compound & space group & system & experiment & functional & remark & work function [eV] \\
\hline
tetragonal Ba1 Ni1 Si1 (100) & P4/nmm & 12.0 Å slab & - & DFT (r2SCAN) & - & 2.74 \\
orthorhombic Ge1 Mn5 (100) & Cmmm & 7.4 Å slab & - & DFT (PBEsol) & doubtful & 4.65 \\
hexagonal cobalt monoxide (CoO) & P6₃mc & (101̄0) facet, 11.7 Å slab & CoO (Fm-3m): work function = 4.6 eV (photoemission spectroscopy) & DFT (PBEsol) & not the ground state; doubtful & 5.54 \\
HfPd2Si2 & I4/mmm & (100) surface, 5.8 Å film & - & DFT (PBEsol) & - & 4.64 \\